First-principles data

compound & symmetry & system & functional & result \\
\hline
trigonal Sn2CuAu & P-31m, trigonal & - & PBEsol & D(E) averaged from about 0.4 eV below to about 0.4 eV above EF 0.341 states/eV per atom \\
L12 MnPt3 & Pm-3m, cubic & non-spin-polarized & r²SCAN+rVV10 & D(E) averaged from about 0.4 eV below to about 0.4 eV above EF 1.810 states/eV per atom; energy referenced to the solution from a ferromagnetic initial guess 2630 meV per Mn atom \\
monoclinic Mo2W2Ge3Si5 & Pm, monoclinic & - & PBEsol & D(E) averaged from about 0.4 eV below to about 0.4 eV above EF 0.174 states/eV per atom \\
monoclinic VInSe4 & P21/c, monoclinic & +1% uniaxial deformation along [010] & PBEsol & D(E) averaged from about 0.4 eV below to about 0.4 eV above EF 0.532 states/eV per atom; spin polarisation in the vicinity of the Fermi level 14.33 %; maximum atom-resolved spin moment 1.476 Bohr magnetons; total energy per atom referenced to zero strain 0.737 meV per atom; applied uniaxial stress (σ > 0 for tension) 1.142 GPa \\